First-principles data

| formula | space group | case | functional | remark | result |
|---|---|---|---|---|---|
| Zr3PdNiCuAl3 | #174 | neutral Ni-on-Zr antisite defect, 27-atom supercell, referenced to the pure elements | rMS-RPBEl | doubtful: it includes the strain energy of another functional's geometry | E_f 2.00 eV |
| (10-10) Ti2FeAl3 surface | #194 | slab thickness = 4.4 Å | HSE | - | theoretical energy gap 0.00 eV |